Computed values

tetragonal Y<sub>2</sub>TiPt<sub>3</sub>Ge<sub>4</sub> (space group No. 115) | r2SCAN | interband contribution to ε<sub>2</sub> at 0.5 eV 55 | interband contribution to ε<sub>2</sub> at 0.75 eV 38 | interband contribution to ε<sub>2</sub> at 1 eV 27 | interband contribution to ε<sub>2</sub> at 1.25 eV 25 | interband contribution to ε<sub>2</sub> at 1.5 eV 25 | interband contribution to ε<sub>2</sub> at 2 eV 18
orthorhombic Y<sub>11</sub>Ni<sub>4</sub>In<sub>9</sub> (space group No. 65) | r2SCAN | plasma frequency ω<sub>p</sub> 2.51 eV | r.m.s. Fermi speed 3.32 ×10⁵ m/s | ρ<sub>0λ</sub> product 28.8 ×10⁻¹⁶ Ω m² | minimum plasma frequency 1.61 eV | largest principal value of ω<sub>p</sub> 3.61 eV | ρλ product along the best axis 14.9 ×10⁻¹⁶ Ω m²
orthorhombic Li<sub>2</sub>NiCl<sub>4</sub> (space group No. 65) | HSE06 | calculated min. direct gap 4.54 eV
orthorhombic Rb<sub>2</sub>LiSb (space group No. 63) | r2SCAN | electronic band gap at the r2SCAN level without SOC 1.26 eV
tetragonal CuHfF<sub>6</sub> (space group No. 139) | r2SCAN+U | shortest Cu–F bond length 1.90 Å | shortest Hf–F bond length 1.99 Å
CsAgMnBr4 (space group P21/m) | r2SCAN+U+rVV10 | b-axis electron effective mass 0.37 m_e | [10−1]-direction electron mass 0.39 m_e | m<sub>e</sub>* (24° from a*) 0.43 m_e
tetragonal BaZnCm<sub>2</sub>O<sub>5</sub> (space group No. 140) | r2SCAN | valence-band hole effective mass within the ab plane 1.2 m_e | m*<sub>h</sub>,∥c 37 m_e
tetragonal Cd<sub>2</sub>AuGaTe<sub>4</sub> (space group No. 121) | r2SCAN+rVV10 shifted to the HSE06 gap | calculated optical absorption onset relative to E<sub>g</sub> 0.12 eV | photon energy hν at the 10 per micron onset of direct absorption 2.11 eV | absorption coefficient at 589 nm from direct transitions 9.8 per μm | limiting efficiency of a 0.5-micrometre-thick solar cell based on the direct absorption spectrum 26.4 %
tetragonal NiPt<sub>4</sub>CuGa<sub>2</sub> (space group No. 123) | r2SCAN | ρλ along the worst axis 23.7 ×10⁻¹⁶ Ω m²
V3PdPt4 (space group Pmmm) | r2SCAN | magnetic moment 0.00 μB per atom
monoclinic CrTi<sub>2</sub>F<sub>9</sub> (space group No. 5) | r2SCAN+U | hole effective mass along the a axis 4.8 m_e | hole effective mass along the b axis 14 m_e
tetragonal IrPdPt<sub>2</sub> (space group No. 123) | r2SCAN | ρλ along the worst axis 6.54 ×10⁻¹⁶ Ω m² | degree of transport spin polarisation -9 %
monoclinic Li<sub>4</sub>FeCr<sub>3</sub>O<sub>8</sub> (space group No. 12) | r2SCAN+U | E<sub>f</sub> -2.29 eV atom⁻¹
tetragonal ScNiC (space group No. 131) | r2SCAN | average QTAIM atomic volume of Sc 10.2 Å3 | average QTAIM atomic volume of Ni 15.3 Å3 | average QTAIM atomic volume of C 13.4 Å3
monoclinic Ba<sub>2</sub>MgSi<sub>2</sub>O<sub>7</sub> | r2SCAN | hole effective mass at 14° from the normal to the bc plane 2.7 m_e | hole effective mass along the b axis 6.0 m_e | m<sub>h</sub>* (14° from c) 18 m_e
rhombohedral SrNi<sub>2</sub>Ge (space group No. 166) | r2SCAN | compression modulus 81 GPa
cubic TaCoRuIn (space group No. 216) | r2SCAN | DOS(E<sub>F</sub>) (with SOC) 0.37 per eV per atom
monoclinic NbFe<sub>3</sub>Al<sub>2</sub> (space group No. 12) | r2SCAN | 4d orbital population per Nb atom (occupied states) 4.4 | occupied Nb 4d band center relative to the Fermi level -2.69 eV | 3d orbital population per Fe atom (occupied states) 6.9 | occupied Fe 3d band center relative to the Fermi level -2.22 eV | 3p orbital population per Al atom (occupied states) 2.5 | occupied Al 3p band center relative to the Fermi level -3.57 eV
Y3Pt2 (space group R-3) | r2SCAN | plasma frequency ω<sub>p</sub> 1.82 eV | r.m.s. Fermi speed 1.67 ×10⁵ m/s | ρ<sub>0λ</sub> product 27.3 ×10⁻¹⁶ Ω m² | minimum plasma frequency 1.71 eV | largest principal value of ω<sub>p</sub> 2.03 eV | ρλ product along the best axis 23.4 ×10⁻¹⁶ Ω m²
cubic SrCu<sub>3</sub>Pd<sub>4</sub>O<sub>12</sub> (space group No. 204) | r2SCAN+U | 3d orbital population per Cu atom (occupied states) 9.2 | occupied Cu 3d band center relative to the Fermi level -3.65 eV | 4d orbital population per Pd atom (occupied states) 7.9 | occupied Pd 4d band center relative to the Fermi level -4.15 eV | 2p orbital population per O atom (occupied states) 4.9 | occupied O 2p band center relative to the Fermi level -3.38 eV
monoclinic LiHfF<sub>5</sub> (space group No. 15) | r2SCAN shifted to the HSE06 gap | long-wavelength refractive index 1.42 | electronic dielectric constant 2.02 | real refractive index (589 nm) 1.43 | double refraction at long wavelengths 0.035 | birefringence at a wavelength of 589 nm 0.037 | ν<sub>d</sub> 89
orthorhombic RbTl<sub>2</sub>CaCl<sub>5</sub> (space group No. 71) | r2SCAN+rVV10 | calculated electronic band gap 4.32 eV
orthorhombic Pd<sub>3</sub>Cu<sub>2</sub>In (space group No. 65) | r2SCAN | real permittivity ε′ at 633 nm -6.8 | dielectric loss factor ε″ at 633 nm wavelength 17
triclinic C<sub>24</sub>H<sub>30</sub>N<sub>2</sub>O<sub>6</sub> (space group No. 1) | r2SCAN+rVV10 | shortest H–O bond length 0.98 Å | shortest H–N bond length 1.01 Å | shortest C–H bond length 1.08 Å | shortest C–O bond length 1.21 Å | shortest C–N bond length 1.28 Å | shortest C–C distance 1.38 Å
Ca4Se3S (space group P2/c) | r2SCAN+SOC | valence-band spin-orbit splitting Δ<sub>SO</sub> 0.34 eV | SOC-induced valence-band spin splitting 0.00 meV | valence-band spin-splitting coefficient α 0.00 eV Å | CB spin splitting 0.00 meV | conduction band spin splitting parameter α<sub>c</sub> 0.00 eV Å
Pb2O(OH)I (space group C2/m) | r2SCAN+rVV10 | V/N 24.9 Å³/atom
tetragonal PdCu<sub>5</sub>Au<sub>4</sub> (space group No. 123) | r2SCAN | V/N 14.2 Å³/atom
LaAs2P3 (space group P21/m) | r2SCAN | V<sub>zz</sub> at the La nucleus 9.37 ×10²¹ V/m² | electric field gradient asymmetry η at the lanthanum nucleus 0.43 | magnitude of the La quadrupole coupling constant 46.7 MHz | max. NQR freq. (La) 9.81 MHz | V<sub>zz</sub> at the As nucleus -28.2 ×10²¹ V/m² | electric field gradient asymmetry η at the arsenic nucleus 0.59
Pd8CuIn2 (space group C2/m) | r2SCAN | volume-normalized absorption cross section of a small nanosphere in water (400–700 nm) 19 μm²/μm³ | volume-normalized absorption cross section of a small nanosphere in water (700–1350 nm) 4.7 μm²/μm³
trigonal FeCo<sub>2</sub> (space group No. 164) | r2SCAN | reflectance at 450 nm 49 % | reflectance at 550 nm 52 % | reflectance at 633 nm 55 % | reflectance at 650 nm 55 %
tetragonal Ba<sub>2</sub>LaCu<sub>2</sub>VO<sub>8</sub> (space group No. 123) | r2SCAN | E<sub>f</sub> -2.47 eV atom⁻¹
KLi2SbI6 (space group R-3) | r2SCAN+rVV10 | shortest Li–I bond length 2.95 Å | shortest Sb–I bond length 3.02 Å | shortest K–I bond length 3.45 Å